Formula & Symmetry & Case & Theory & Remark & Result \\
\hline
amorphous gallium zinc oxide with an atomic Ga:Zn ratio of 5:1 & - & Zn atom (neighbours O at 1.95, 1.97, 1.98 and 2.00 Å; nearest metal Ga at 3.16 Å), quenched structure 8, no defects & HSE06 ΔSCF on r2SCAN geometries & not checked against measurements; a learned potential made the glass & Zn 2p chemical shift in binding energy, referenced to the average of all Zn sites in the defect-free film -0.04 eV \\
amorphous Al2O3 on amorphous InGa3Zn2O8 & - & Zn atom (bonded to 5 O at 1.99 to 2.19 Å; 1.2 Å from the defect's centre; 0.9 Å into the amorphous InGa3Zn2O8 from the interface) at a Ga vacancy with added H (charge 0; 1.5 Å into the amorphous InGa3Zn2O8 from the interface) in a stack & PBEsol ΔSCF on HSE06 geometries & atoms' shifts narrowly missed their lab check; one small model of the interface; includes a wider rearrangement of the stack; atoms move off their sites & Zn 2p core-level shift relative to the same atom in the defect-free structure -0.27 eV; initial-state part of the defect-induced Zn 2p BE shift (same atom, with vs. without the defect) -0.46 eV; final-state (screening) contribution to the Zn 2p binding energy shift relative to the same atom in the defect-free structure 0.19 eV \\
amorphous In-Ga-Zn oxide (In:Ga:Zn = 5:1:6) & - & Zn atom (with a share of the trapped electrons; neighbours O at 1.93, 1.95 and 2.40 Å; nearest metal Ga at 2.42 Å; 1.56 Å from the defect) at an O vacancy with one H 2.0 Å away (charge -1; as H on metal; the missing O was bonded to 1 In, 1 Ga and 1 Zn; the metals nearest to the vacant site are Zn at 1.6 Å, Ga at 1.7 Å, In at 2.3 Å, Zn at 3.4 Å and In at 3.4 Å) & HSE06 ΔSCF on r2SCAN geometries & not checked against measurements; a learned potential made the glass; it may ionize in a larger cell; metals trap two of the electrons, and in HSE06 such forms are almost never as stable as charge +1; without the cell's charged background, about 0.2 eV higher per unit of positive charge & Zn 2p chemical shift in binding energy, referenced to the average of all Zn sites in the defect-free film -0.30 eV \\
amorphous gallium zinc oxide with an atomic Ga:Zn ratio of 1:2 & - & Zn atom (with a share of the trapped electrons; neighbours O at 1.93, 2.02 and 2.17 Å; nearest metal Zn at 2.43 Å; 1.61 Å from the defect) at an O vacancy with one H 2.6 Å away (charge -1; as H on metal; the missing O was bonded to 4 Zn; the metals nearest to the vacant site are Zn at 1.5 Å, Zn at 1.6 Å, Zn at 1.8 Å, Zn at 2.1 Å and Zn at 3.5 Å) & HSE06 ΔSCF on r2SCAN geometries & not checked against measurements; a learned potential made the glass; metals trap two of the electrons, and in HSE06 such forms are almost never as stable as charge +1; without the cell's charged background, about 0.2 eV higher per unit of positive charge & Zn 2p chemical shift in binding energy, referenced to the average of all Zn sites in the defect-free film -0.23 eV \\
a-Al$_{2}$O$_{3}$-coated a-InGaZnO$_{4}$ & - & Zn atom (bonded to 1 H at 1.79 Å and 3 O at 1.90 to 2.04 Å; bonded to the added H; 1.7 Å into the amorphous InGaZnO4 from the interface) at an O vacancy with added 2 H (charge +2; 1.7 Å into the amorphous InGaZnO4 from the interface) in a stack & r2SCAN ΔSCF on HSE06 geometries & atoms' shifts narrowly missed their lab check; one small model of the interface & Zn 2p core-level shift relative to the same atom in the defect-free structure 0.89 eV \\
non-crystalline In–Ga–Zn oxide with [In]:[Ga]:[Zn] = 1:1:4 & - & Zn atom (with a share of the trapped electrons; neighbours O at 2.04, 2.07 and 2.11 Å; nearest metal Zn at 2.67 Å; 1.57 Å from the defect) at an O vacancy with one H 3.4 Å away (charge -1; as H on metal; the missing O was bonded to 1 Ga and 2 Zn; the metals nearest to the vacant site are Zn at 1.6 Å, Zn at 1.7 Å, Zn at 2.1 Å, Zn at 2.2 Å and Zn at 3.3 Å) & LAK ΔSCF on r2SCAN geometries & not checked against measurements; a learned potential made the glass; it may ionize in a larger cell; metals trap two of the electrons, and in HSE06 such forms are almost never as stable as charge +1; includes a lasting rearrangement of the glass; without the cell's charged background, about 0.2 eV higher per unit of positive charge & Zn 2p chemical shift in binding energy, referenced to the average of all Zn sites in the defect-free film -0.03 eV \\
amorphous gallium zinc oxide with an atomic Ga:Zn ratio of 1:5 & - & Zn atom (neighbours O at 1.97, 2.01 and 2.07 Å; H at 1.62 Å; nearest metal Zn at 2.82 Å; 1.62 Å from the defect) at interstitial H (charge -1; as H on metal; nearest metals Zn at 1.6 Å, Zn at 1.7 Å, Zn at 2.5 Å, Zn at 3.0 Å and Ga at 3.0 Å) & HSE06 ΔSCF on r2SCAN geometries & not checked against measurements; a learned potential made the glass; usually not the lowest form at this charge; includes a lasting rearrangement of the glass; without the cell's charged background, about 0.2 eV higher per unit of positive charge & Zn 2p chemical shift in binding energy, referenced to the average of all Zn sites in the defect-free film 0.00 eV \\
amorphous In-Zn oxide (In:Zn = 1:2) & - & Zn atom (with a share of the trapped electrons; neighbours O at 1.94, 1.95 and 2.00 Å; nearest metal In at 2.61 Å; 3.31 Å from the defect) at interstitial H (charge -1; as a hydroxyl; nearest metals In at 2.5 Å, In at 2.6 Å, In at 2.8 Å, In at 2.9 Å and In at 3.3 Å) & r2SCAN ΔSCF & not checked against measurements; a learned potential made the glass; metals trap two of the electrons, and in HSE06 such forms are almost never as stable as charge +1; includes a lasting rearrangement of the glass; without the cell's charged background, about 0.2 eV higher per unit of positive charge & Zn 2p chemical shift in binding energy, referenced to the average of all Zn sites in the defect-free film 0.02 eV \\
amorphous indium zinc oxide with an atomic In:Zn ratio of 1:5 & - & Zn atom (neighbours O at 1.87, 1.89 and 1.89 Å; nearest metal Zn at 2.86 Å; 2.53 Å from the defect) at an O vacancy (charge +2; the missing O was bonded to 1 In and 3 Zn; nearest metals Zn at 2.4 Å, Zn at 2.5 Å, Zn at 2.7 Å, Zn at 3.1 Å and In at 3.1 Å) & HSE06 ΔSCF on r2SCAN geometries & not checked against measurements; a learned potential made the glass; includes a lasting rearrangement of the glass; without the cell's charged background, about 0.2 eV higher per unit of positive charge & Zn 2p chemical shift in binding energy, referenced to the average of all Zn sites in the defect-free film 0.97 eV \\
aluminium nitride & - & $\mathrm{Zn_{Al}}$–$\mathrm{Si_{Al}}$, charge 0, atom: Zn with 4 N at 2.00 to 2.08 Å, part of the defect & PBEsol ΔSCF on r2SCAN geometries & such values missed their lab check, which had only other elements & Zn 2p core-level shift with respect to Zn_Al in the -1 charge state 0.60 eV \\
amorphous In-Zn oxide (In:Zn = 5:1) & - & Zn atom (neighbours O at 1.92, 1.96 and 1.99 Å; H at 1.77 Å; nearest metal Zn at 2.80 Å; 1.77 Å from the defect) at an O vacancy holding one H (charge +1; as H on metal; the missing O was bonded to 1 In and 2 Zn; nearest metals Zn at 1.8 Å, Zn at 1.9 Å, In at 2.0 Å, In at 3.2 Å and In at 3.7 Å) & LAK ΔSCF on r2SCAN geometries & not checked against measurements; a learned potential made the glass; without the cell's charged background, about 0.2 eV higher per unit of positive charge & Zn 2p chemical shift in binding energy, referenced to the average of all Zn sites in the defect-free film 0.40 eV \\
amorphous In-Ga-Zn oxide (In:Ga:Zn = 4:1:1) & - & Zn atom (neighbours O at 1.90, 1.98 and 2.12 Å; H at 1.75 Å; nearest metal In at 3.04 Å; 1.75 Å from the defect) at interstitial H (charge -1; as H on metal; nearest metals Zn at 1.8 Å, In at 1.8 Å, Zn at 3.2 Å, Ga at 3.4 Å and Ga at 3.7 Å) & r2SCAN ΔSCF & not checked against measurements; a learned potential made the glass; usually not the lowest form at this charge; includes a lasting rearrangement of the glass; without the cell's charged background, about 0.2 eV higher per unit of positive charge & Zn 2p chemical shift in binding energy, referenced to the average of all Zn sites in the defect-free film -0.03 eV \\
non-crystalline In–Ga–Zn oxide with [In]:[Ga]:[Zn] = 3:2:1 & - & Zn atom (with a share of the trapped electrons; neighbours O at 1.96, 2.06 and 2.16 Å; nearest metal Ga at 2.33 Å; 1.83 Å from the defect) at an O vacancy holding one H (charge -1; as H on metal; the missing O was bonded to 1 In, 1 Ga and 2 Zn; nearest metals Ga at 1.8 Å, Zn at 1.8 Å, In at 2.4 Å, Zn at 2.4 Å and Ga at 2.6 Å) & r2SCAN ΔSCF & not checked against measurements; a learned potential made the glass; it may ionize in a larger cell; metals trap two of the electrons, and in HSE06 such forms are almost never as stable as charge +1; without the cell's charged background, about 0.2 eV higher per unit of positive charge & Zn 2p chemical shift in binding energy, referenced to the average of all Zn sites in the defect-free film -0.05 eV \\
amorphous gallium zinc oxide with an atomic Ga:Zn ratio of 2:1 & - & nearest metal to an H on metal at interstitial H (charge -1) & HSE06 ΔSCF on r2SCAN geometries & not checked against measurements; a learned potential made the glass; without the cell's charged background, about 0.2 eV higher per unit of positive charge; some sites include a lasting rearrangement of the glass; most sites probably have a lower form & min. ΔBE(Zn 2p) (8 Zn sites, vs. mean Zn BE of the defect-free film) -0.38 eV; Zn 2p core-level shift (CLS) from the mean Zn 2p BE of the defect-free film, maximum across the 8 sites that are Zn 0.77 eV \\
amorphous indium zinc oxide with an atomic In:Zn ratio of 1:3 & - & Zn atom (neighbours O at 1.83, 1.85 and 1.88 Å; nearest metal Zn at 2.79 Å; 2.27 Å from the defect) at an O vacancy (charge +2; the missing O was bonded to 2 In and 2 Zn; nearest metals Zn at 2.3 Å, Zn at 2.4 Å, In at 2.5 Å, In at 2.6 Å and Zn at 2.9 Å) & HSE06 ΔSCF on r2SCAN geometries & not checked against measurements; a learned potential made the glass; without the cell's charged background, about 0.2 eV higher per unit of positive charge & Zn 2p chemical shift in binding energy, referenced to the average of all Zn sites in the defect-free film 0.86 eV \\
zinc-blende ZnS & F$\bar{4}$3m, no. 216 & $\mathrm{V_{S}}$–$\mathrm{Na_{Zn}}$, charge +1, atom: Zn with 3 S at 2.24 to 2.25 Å, 3.0 Å from the defect & r2SCAN ΔSCF & such values missed their lab check, which had only other elements & Zn 2p XPS chemical shift relative to the defect-free host 1.13 eV; Zn 2p initial-state CLS vs. defect-free bulk 1.15 eV; final-state contribution to the Zn 2p core-level shift relative to the perfect crystal -0.02 eV \\